SrInAlO4 in R3m, on the lattice of CaInAlO4
functional: GGA-PBE
calculated smallest direct gap: 2.514 eV